Calculations on cubic Laves phase Al2Sc with GGA-PBEsol yield an electronic DOS in a window of about ±0.4 eV centered on the Fermi energy of 0.542 states/eV per atom. With GGA-PBE, we obtain for an ultrathin sheet of molybdenum sulfide selenide (MoSeS) a cell parameter a of 3.238 Å, a lattice parameter b of 5.775 Å, a mean nearest-neighbour distance of 2.485 Å, a thickness d from the bottommost to the topmost atom of 3.770 Å and an avg. distance from S to its 3 NNs of 2.481 Å. Calculations on Co16MoNbTi6 in I-42m with SevenNet-l3i5 (machine-learned potential) yield a V/N of 12.3 Å³ per atom. With PET-OMAD-S (machine-learned potential), we obtain for AlGaInP3 in P3m1 a stiffness matrix element C44 of 31.80 GPa.